We ran PBEsol on HoGa2 intermetallic [Fd-3m, no. 227] (with the lattice vectors of HoAl2) and found that its net magnetic moment is 1.18 μB per atom.